Simulation summary

| Crystal | Space group | Case | Method | Remark | Result | experiment |
|---|---|---|---|---|---|---|
| MoAg | P21/m | - | PBE | - | DOS within ~0.4 eV of E_F 0.564 states/eV per atom | - |
| W2NiAl5 | P4/mmm, no. 123 | neutral aluminum vacancy (next to 6 Al, 2 Ni and 4 W), supercell of 32 atoms | PBEsol | doubtful | DOS within ~0.4 eV of E_F 0.645 states/eV per atom; total spin magnetic moment of the cell 0.006 Bohr magnetons | - |
| WNiSi | Amm2, no. 38 | - | PBEsol | - | DOS within ~0.4 eV of E_F 0.592 states/eV per atom | - |
| AlCu | C2/m | neutral Al-on-Cu antisite, 36-atom cell | PBE+D3(BJ) | doubtful | DOS within ~0.4 eV of E_F 0.335 states/eV per atom | - |
| AlCo | P4/mmm, no. 123 | - | LDA | - | DOS within ~0.4 eV of E_F 0.411 states/eV per atom; G_VRH 123.5 GPa; aggregate Young's modulus Y (VRH) 309.2 GPa; isotropic Poisson ratio (VRH) 0.252; polycrystalline longitudinal sound velocity 7.562 km/s; polycrystalline shear wave velocity 4.356 km/s | AlCo (B2, Pm-3m): Young's modulus = 300 GPa (250 K) |
| TiSi | Cmmm | under +0.8% of biaxial strain in the (010) plane | optB88-vdW | - | DOS within ~0.4 eV of E_F 0.596 states/eV per atom | - |
| LaNi2Pt3 | Cmmm, no. 65 | - | r2SCAN | - | DOS within ~0.4 eV of E_F 0.748 states/eV per atom; near-E_F spin polarization -34.43 %; largest local spin magnetic moment μ_spin 0.667 Bohr magnetons | - |
| FePtNi | P3m1 | Cu substituting for Pt, 25% Cu | PBE | - | DOS within ~0.4 eV of E_F 0.902 states/eV per atom; near-E_F spin polarization -52.71 %; total spin magnetic moment of the cell 14.34 Bohr magnetons; largest local spin magnetic moment μ_spin 2.820 Bohr magnetons | - |
| NbWS3Se | P3m1, no. 156 | selenium-site arsenic, 25% As-doped | optB88-vdW | doubtful | DOS within ~0.4 eV of E_F 0.525 states/eV per atom | - |
| BaSrTa2O6 | P4/mmm, no. 123 | oxygen-site nitrogen (site 1 of 3), 8.33% N-doped | PBE | - | DOS within ~0.4 eV of E_F 0.218 states/eV per atom | - |
| Co4Pd3 | C2/m, no. 12 | - | rVV10 | doubtful: the average over energy may be far from the value at the Fermi level itself, and can even change the other way | DOS within ~0.4 eV of E_F 1.037 states/eV per atom; near-E_F spin polarization -60.60 % | - |
| CaCu5-type SrCu5 | - | strontium-site zirconium, 25% Zr-doped | PBE | - | DOS within ~0.4 eV of E_F 0.503 states/eV per atom | - |
| gamma-brass Au5Cd8 | - | neutral cadmium-on-gold antisite (13-fold site), supercell of 26 atoms | PBE | doubtful | DOS within ~0.4 eV of E_F 0.181 states/eV per atom | - |
| B2 BeCo | - | beryllium-site aluminum, site fraction 1/16 | PBEsol | - | DOS within ~0.4 eV of E_F 0.937 states/eV per atom; near-E_F spin polarization -36.47 %; largest local spin magnetic moment μ_spin 0.481 Bohr magnetons | - |
| AgSn2 | Fm-3m, no. 225 | - | PBEsol | - | DOS within ~0.4 eV of E_F 0.493 states/eV per atom | - |
| C15 ZrCo2 | - | cobalt-site tungsten, site fraction 1/16 | r2SCAN | - | DOS within ~0.4 eV of E_F 1.164 states/eV per atom | - |
| gold | Fm-3m, no. 225 | - | PBEsol | - | DOS within ~0.4 eV of E_F 0.329 states/eV per atom | - |
| AlIn2Ga3Sb6 | C222, no. 21 | - | PBEsol | - | DOS within ~0.4 eV of E_F 0.396 states/eV per atom; alloy formation enthalpy from the C222 parent compounds InGaSb2 and AlGaSb2 -6.447 meV/atom | - |
| W2MoVS8 | P3m1, no. 156 | sulfur-site antimony (site 6 of 8), 12.5% Sb-doped | LDA | - | DOS within ~0.4 eV of E_F 0.326 states/eV per atom; near-E_F spin polarization -1.56 %; total spin magnetic moment of the cell 0.129 Bohr magnetons; largest local spin magnetic moment μ_spin 0.104 Bohr magnetons | - |
| Hf2ZrTi2N5 | R3m | - | PBE | - | DOS within ~0.4 eV of E_F 0.329 states/eV per atom | - |
| delafossite PdCoO2 | R-3m | - | LDA+U | - | DOS within ~0.4 eV of E_F 0.167 states/eV per atom | - |
| SnGeSi | P3m1, no. 156 | - | LDA | - | DOS within ~0.4 eV of E_F 0.067 states/eV per atom | - |
| VNbO4 | I41md, no. 109 | - | PBEsol | - | DOS within ~0.4 eV of E_F 0.406 states/eV per atom; near-E_F spin polarization 76.46 %; largest local spin magnetic moment μ_spin 1.621 Bohr magnetons | - |
| costibite cobalt antimony sulfide | - | neutral sulfur-on-antimony antisite, supercell of 24 atoms | PBEsol | - | DOS within ~0.4 eV of E_F 0.338 states/eV per atom | - |